{"formula": "one Cl atom adsorbed on a monolayer of h-BN", "xc": "DFT (PBEsol)", "remark": "not checked against measurements", "E_b of the adatom relative to the free atom (negative = bound) [eV]": -0.672}
{"formula": "non-crystalline In-Zn oxide of metal composition In:Zn = 1:5", "case": "O atom (bonded to 1 In and 3 Zn; 3.79 Å from the defect) at interstitial H (charge -1; as a hydroxyl; nearest metals Zn at 2.5 Å, Zn at 2.5 Å, Zn at 2.5 Å, Zn at 2.6 Å and Zn at 3.1 Å)", "xc": "HSE06 on r²SCAN geometries", "remark": "such values missed their lab check; a learned potential made the glass; it may ionize in a larger cell; metals trap two of the electrons, and in HSE06 such forms are almost never as stable as charge +1", "¹⁷O quadrupole coupling C_Q (eQV_zz/h) [MHz]": -2.66}
{"formula": "diamond-cubic Ge", "sg": "Fd-3m", "case": "Tc on Ge's site, net spin 1 μB at charge 0 and 0 μB at charge -1", "xc": "DD-r²SCAN", "remark": "such values missed their lab check", "vertical transition energy for radiative electron capture, initial charge state 0 [eV]": 0.59, "vertical photoionisation energy for electron release from charge state -1 [eV]": 0.70, "vertical valence-band-to-defect transition energy, initial charge 0 [eV]": 0.12}
{"formula": "near-interface V_O plus N for SiO₂ on Si(001) (interface model 3)", "case": "0.3 angstroms inside the silicon from interface 1", "xc": "DFT (r2SCAN)", "remark": "one site in one model; a metastable level in HSE06; includes a wider rearrangement of the stack; its depth differs with its charge; the same calculation in HSE06 missed its lab check", "energy of the +1/0 charge transition level above the valence-band maximum of silicon [eV]": 0.33}
{"formula": "one Ti atom on free-standing monolayer 1T-ZrS2 with two S vacancies, one in each face and as close as they can be", "xc": "r²SCAN+rVV10", "remark": "this method missed its lab check; includes a lasting relaxation of the sheet; the empty opening is metastable", "ΔE_TS for passing through the sheet (ref. bulk Ti) [eV]": 1.52, "relative energy of the pass-through transition state (zero: adatom on pristine sheet) [eV]": 1.24}
{"formula": "Co(CH₂CHCH₂)(CO)₃* on CoSi₂(111) (Si-terminated) with 6.1 Co per nm² pre-adsorbed", "case": "slab area 1.49 × 10⁻¹⁴ cm² per cell", "xc": "rev-vdW-DF2", "remark": "this method missed its lab check on clean surfaces; a bond is so stretched that an adsorbate may be little more than its pieces; it binds differently on the clean surface", "adsorption energy penalty vs. the clean surface (positive = weaker binding) [eV]": -2.22}
{"formula": "β-Si3N4", "sg": "P63/m", "case": "O on N's site next to Si on N's site, charge -1, spin 1/2, on the N site with 3 Si at a mean 1.74 Å and the N site with 3 Si at a mean 1.74 Å, about C1 symmetry, nucleus: Si with 3 N at 1.75 to 1.76 Å and 1 Si at 2.19 Å, 2.86 Å from the atom with the most spin", "xc": "hybrid DFT (HSE06)", "remark": "the isotropic part lacks core polarization", "²⁹Si A-tensor principal component of least magnitude [MHz]": -30.6, "²⁹Si A-tensor principal component of second-largest magnitude [MHz]": -33.3, "silicon-29 hyperfine interaction along the principal axis of strongest coupling [MHz]": -40.3}
{"formula": "gaseous CoCl3", "case": "name: cobalt trichloride", "xc": "binary-encounter-Bethe (BEB) theory on G0W0 levels//ωB97X-D3(BJ)", "remark": "not checked against measurements", "total ionization cross section at an incident electron energy of 12 eV [Å²]": 0.0459, "total ionization cross section at an incident electron energy of 15 eV [Å²]": 1.54, "total ionization cross section at an incident electron energy of 20 eV [Å²]": 4.52, "total ionization cross section at an incident electron energy of 30 eV [Å²]": 8.51, "total ionization cross section at an incident electron energy of 50 eV [Å²]": 11.9, "total ionization cross section at an incident electron energy of 70 eV [Å²]": 12.7}
{"formula": "baddeleyite (ZrO₂)", "case": "vacancy–niobium complex (V_O–Nb_Zr), charge 0, spin 1/2, on the O site with 4 Zr at a mean 2.21 Å, about C1 symmetry, nucleus: Zr with 6 O at 2.07 to 2.22 Å, 3.39 Å from the atom with the most spin", "xc": "DD-PBE0 on HSE06 geometries", "remark": "hardly checked against measurements for such a metal; the isotropic part lacks core polarization", "⁹¹Zr anisotropic hyperfine coupling constant b (A∥ = a + 2b) [MHz]": 1.65}
{"formula": "bare, unpassivated (111) Cu₂O", "case": "N atom (bonded to O of the surface) of reacted NF3 (split into NO (with O from the slab, with no bond to the surface) and 3 × F (on Cu)), at a coverage of 0.81/nm²", "xc": "r²SCAN on r²SCAN+rVV10 geometries", "remark": "another termination may be more stable; the surface is metastable, as it has a lower form; includes a rearrangement of the slab; other products may be lower; less sure, as electrons probably drifted into a level that the hole pulls down", "Bader charge of N with the core hole (hole charge included) [e]": 0.17, "Bader electrons gained by the adsorbate upon core-hole creation (overestimates the charge transfer)": 1.84}
{"formula": "cubic Y₂O₃", "sg": "Ia-3, no. 206", "case": "zirconium–silicon complex (Zr_Y–Si_Y), charge +1, spin 1/2, on the Y site with 6 O at a mean 2.28 Å and the Y site with 6 O at a mean 2.28 Å, about C1 symmetry, nucleus: O with 4 Y at 2.24 to 2.31 Å, 4.25 Å from the atom with the most spin", "xc": "hybrid DFT (HSE06)", "remark": "this charge is never the stable one", "isotropic hyperfine interaction with the oxygen-17 nucleus [MHz]": -11.0, "A_dip(¹⁷O) (A∥ = A_iso + 2A_dip) [MHz]": -2.30, "¹⁷O quadrupolar coupling constant C_Q [MHz]": -0.95, "EFG asymmetry (V_xx − V_yy)/V_zz": 0.19, "Voronoi spin population of the atom [electrons]": 0.042, "l = 0 projected spin population in the atom's PAW sphere [electrons]": 0.001}
{"formula": "non-crystalline Ga-Zn oxide of metal composition Ga:Zn = 1:5", "case": "Zn atom (bonded to 4 O; 2.52 Å from the defect) at an O vacancy holding one H (charge +1; as H on metal; the missing O was bonded to 1 Ga and 3 Zn; nearest metals Ga at 1.8 Å, Zn at 2.0 Å, Zn at 2.5 Å, Zn at 2.7 Å and Ga at 3.2 Å)", "xc": "DFT (r2SCAN)", "remark": "not checked against measurements; a learned potential made the glass; without the cell's charged background, about 0.2 eV higher per unit of positive charge; with the core hole its sign may differ", "Zn 1s binding energy shift in the initial-state approximation, relative to the Zn mean in the pristine film [eV]": 0.56, "ΔE_B(Zn 1s, initial state) with respect to the same site in the defect-free cell [eV]": 0.30}
{"formula": "ScBr₃···SiCl₃ pre-reaction complex for gas-phase abstraction leading to ScBr₂ + SiBrCl₃", "case": "S = 1/2", "xc": "ωB97X-D3(BJ)", "Sc-Br bond length (bond that breaks during the reaction) [angstrom]": 2.47, "Mayer bond order for the scandium–bromine bond that undergoes cleavage in the reaction": 0.90, "Si–Br separation for the bond created by the reaction [angstrom]": 3.12, "Si-Br Mayer bond order (bond formed by the reaction)": 0.20}
{"formula": "missing nitrogen atom with 2 added hydrogen atoms near the GaN(0001)/Al₂O₃ interface", "case": "0.9 Å from the Al₂O₃/N-face GaN(000-1) interface (interface 2), on the GaN side", "xc": "DFT (r2SCAN)", "remark": "one site in one model; includes a wider rearrangement of the stack; the defect moves or rebonds away from this site; an unsure charge correction; not checked against measurements", "binding energy of 2 H relative to free atoms (positive = bound), in charge state +3 before and after [eV]": 5.68}
{"formula": "non-crystalline In-Ga oxide of metal composition In:Ga = 1:5", "case": "O atom (bonded to 3 Ga at 1.88 to 1.93 Å), pristine structure from quench run 5", "xc": "r²SCAN with semicore states", "remark": "such values missed their lab check; a learned potential made the glass", "¹⁷O quadrupole coupling C_Q (eQV_zz/h) [MHz]": 6.80}
{"formula": "gaseous Mo(acac)", "case": "name: (acetylacetonato)molybdenum", "xc": "binary-encounter-Bethe (BEB) theory on G0W0 levels//ωB97X-D3(BJ)", "remark": "not checked against measurements; a ground state's spin is unsure", "Maxwellian electron-impact ionization rate coefficient at T_e = 2 eV [m³/s]": 2.2e-15, "Maxwellian electron-impact ionization rate coefficient at T_e = 3 eV [m³/s]": 1e-14, "Maxwellian electron-impact ionization rate coefficient at T_e = 5 eV [m³/s]": 4.5e-14, "Maxwellian electron-impact ionization rate coefficient at T_e = 10 eV [m³/s]": 1.8e-13}
{"formula": "4H-SiC", "sg": "P6₃mc, no. 186", "case": "titanium–arsenic complex (Ti_Si–As_Si), 4H polytype, charge 0, spin 1/2, on the hexagonal site of Si and the quasi-cubic site of Si, about Cs symmetry, nucleus: Ti with 4 C at 2.01 to 2.13 Å, part of the defect and with the most spin", "xc": "PBEsol on HSE06 geometries", "remark": "transition-metal guests' couplings missed their lab check; much of the isotropic part may be the PAW potential's error; the orbital term is left out, and may be large", "isotropic HFCC of titanium-47 [MHz]": 17.7}
{"formula": "near-interface Ga vacancy in a pseudomorphic Al₀.₂₅Ga₀.₇₅N/GaN(0001) heterostructure", "case": "in GaN, 6.2 Å from interface 1 (GaN (0001), Ga face, against Al₀.₂₅Ga₀.₇₅N), 4 N neighbours", "xc": "hybrid DFT (HSE06)", "remark": "one site in one model; a metastable level; the defect moves or rebonds away from this site; this method missed its lab check; includes rebonding", "E_T,vert(+3→+2) − E_V(GaN) [eV]": 2.15, "E_relax after vertical transition (+3 → +2) [eV]": 1.26, "E_T,vert(+2→+3) − E_V(GaN) [eV]": -0.21, "E_relax after vertical transition (+2 → +3) [eV]": 1.10, "mass-weighted distortion ΔQ (+3/+2) [amu^½ Å]": 13.5}
{"formula": "amorphous indium gallium zinc oxide with an atomic ratio of In:Ga:Zn = 2:3:1", "case": "O atom (bonded to 4 In at 2.17 to 2.23 Å), pristine structure from quench run 7", "xc": "LAK on r²SCAN geometries", "remark": "such values missed their lab check; a learned potential made the glass", "¹⁷O quadrupole coupling C_Q (eQV_zz/h) [MHz]": 1.06}
{"formula": "GaAs", "case": "gallium–arsenic complex (Ga_As–As_Ga), q = 0", "xc": "DFT (r2SCAN)", "remark": "such values missed their lab check, which had only other elements; one k-point can split like atoms by about 0.3 eV", "initial-state Ga 2p core-level shift ΔE_B with respect to the perfect crystal for the atom at 1.2 Å from the defect centre [eV]": -1.36, "initial-state chemical shift of the Ga 2p binding energy with respect to the defect-free host, averaged over 3 atoms located 3.0 Å from the center of the defect [eV]": -0.66, "initial-state chemical shift of the Ga 2p binding energy with respect to the defect-free host, averaged over 5 atoms located 4.2 Å from the center of the defect [eV]": 0.13}
{"formula": "WC", "sg": "P-6m2, no. 187", "case": "gallium diffusing by the vacancy mechanism, substituting for C, as a complex with a vacant C site", "xc": "optB86b-vdW on r²SCAN geometries", "remark": "not checked against measurements", "solute–vacancy binding energy (positive = attractive) [eV]": 0.39}
{"formula": "the reaction Rh(acac)(cod)* + O* → Rh(CH3C(O)CHC(CH2)O)(cod)* + OH* on Rh(111) precovered with 7.6 O per nm²", "case": "1.57 nm² cell, acac: acetylacetonate, cod: 1,5-cyclooctadiene", "xc": "rev-vdW-DF2", "remark": "this method missed its lab check on clean surfaces' barriers; the layer has a lower arrangement that the search missed; the layer rearranges into a higher form than its reference, and a lower one may exist; the search may have missed a lower arrangement of the layer; the clean surface's cell may differ in width; it binds differently on the clean surface", "transition-state destabilisation relative to the clean surface, both energies referenced to the gas (positive = less stable) [eV]": 2.16}
{"formula": "GaSb", "sg": "F-43m, no. 216", "case": "relaxed [100] tensile loading at a fixed hydrostatic pressure of −2 GPa, stress and strain measured from equilibrium at that pressure", "xc": "DFT (r2SCAN)", "stiffness of the softest long-wavelength acoustic mode at a tensile strain of 25% [GPa]": 5.7}
{"formula": "amorphous HfO2 with 6.7 F per nm²", "case": "Cl atom (bonded to Cl) of intact adsorbed Cl2, coverage 0.84 per nm²", "xc": "HSE06 ΔSCF on r²SCAN+rVV10 geometries", "remark": "its lab check passed, but had no case like this; one small patch, and a learned potential made the glass; the surface is metastable, as it has a lower form; less sure, as electrons probably drifted into a level that the hole pulls down", "Cl 2p3/2 binding energy (referenced to the vacuum level of the adsorbate-free surface, calibrated to one measured line) [eV]": 206.74}
{"formula": "CHCCCHCHO* + O* → CHCCCHCO* + OH* on Ir(100)", "xc": "harmonic transition-state theory on RPBE//rev-vdW-DF2", "remark": "a lower minimum than the products' lies just after the saddle", "common logarithm of the rate constant of the back reaction in s⁻¹ per site, at 300 °C and unit coverages": -1.7}
{"formula": "N-covered Mo(211) at a coverage of 4.1 N atoms/nm², starting from the clean surface", "case": "periodic surface cell, 0.97 nm² in area", "xc": "r²SCAN+rVV10", "remark": "a rebuilt layer, which a real surface needn't reach; r2SCAN+rVV10's magnetism here may be an artefact", "N_broken (back bonds, per cell)": 4}
{"formula": "VSi₂", "sg": "P6₂22, no. 180", "case": "O trapped at a vacancy of V, nearest neighbors of O: 3 Si", "xc": "DFT (r2SCAN)", "remark": "rough, from a coarse k-mesh", "V_rel [Å^3]": 2.9}
{"formula": "gaseous C2F5COF", "case": "name: pentafluoropropionyl fluoride", "xc": "binary-encounter-Bethe (BEB) theory on G0W0 levels//ωB97X-D3(BJ)", "remark": "this method missed its lab check", "peak electron-impact total ionization cross section (TICS) [Å²]": 12.3}
{"formula": "α-cristobalite SiO₂(101) surface with 4.9 single silanol groups/nm²", "case": "reaction O-WF5* + H2Se → O-WF4(SeH)* + HF (co-reactant's ligand exchange; following O-H* + WF6 → O-WF5* + HF; the grafted W is bonded to one O of the surface), simulation box cross-sectional area: 1.63 nm2", "xc": "transition-state theory on rev-vdW-DF2//r²SCAN+rVV10", "remark": "r2SCAN+rVV10 missed its lab check on barriers; a higher saddle may lie on the way; the products lie above the transition state", "base-10 logarithm of the forward reaction rate constant (s⁻¹) from the adsorbed complex at 300 °C": 1.7, "base-10 logarithm of the forward reaction rate constant (s⁻¹) from the adsorbed complex at 400 °C": 2.8}
{"formula": "Ge(001) with an overlayer of HfO₂", "case": "Ge dangling bond (backed by three Ge) with added Cl (charge 0; 0.2 Å into the amorphous HfO2 from the interface; nearest its centre are Cl at 1.1 Å, Ge at 1.1 Å and Ge at 3.0 Å) in a stack", "xc": "PBEsol on HSE06 geometries", "remark": "atoms' shifts narrowly missed their lab check; one small model of the interface; includes a wider rearrangement of the stack", "defect-induced initial-state Ge 2p core-level shift for one atom 1.1 Å from the defect center [eV]": 0.46, "defect-induced initial-state Ge 2p binding-energy shift averaged over 2 atoms 3.0 Å from the defect center [eV]": 0.07, "defect-induced initial-state Ge 2p core-level shift for one atom 3.1 Å from the defect center [eV]": 0.13, "defect-induced O 1s core-level binding energy shift (initial-state approximation, single atom at 3.7 Å from the defect centre, 3rd highest in value of 3 groups there) [eV]": -0.07, "initial-state O 1s BE shift due to the defect for the atom with the 2nd highest of 3 distinct values 3.7 Å from its center [eV]": 0.06, "initial-state O 1s core-electron binding energy shift (ΔCEBE) induced by the defect on one atom lying 3.7 Å from its centre, the highest in value of 3 classes at that radius [eV]": 0.16}
{"formula": "InGaZnO₄", "sg": "P2/m, no. 10", "case": "hydrogen–vacancy complex (Hᵢ–V_In), ordered-cation cell, In site, coordination number 6 (O), d_avg = 2.19 Å, M = 1 μB (q = +1), M = 0 μB (q = 0)", "xc": "r²SCAN + one-dimensional multiphonon theory with HSE06 coupling", "remark": "one charge is never the lowest (negative U); the spin is unsure; from an extrapolated curve; such values missed their lab check badly, and real capture can be far faster", "direct NMP hole capture cross section, 300 K, charge state 0 [cm²]": 5.5e-16}
{"formula": "Si", "case": "selenium–sulfur complex (Se_Si–S_Si), net magnetization 0 μB (q = +2), 1 μB (q = +1)", "xc": "HISS", "remark": "such values missed their lab check", "structural relaxation energy of the q = +2 state from the atomic positions of the q = +1 state [eV]": 0.02, "S (q = +2, from the q = +1 geometry)": 0.85, "effective phonon energy ħΩ in charge state +2, along the +2/+1 configuration coordinate [meV]": 25, "structural relaxation energy of the q = +1 state from the atomic positions of the q = +2 state [eV]": 0.02, "S (q = +1, from the q = +2 geometry)": 0.82, "effective phonon energy ħΩ in charge state +1, along the +2/+1 configuration coordinate [meV]": 25}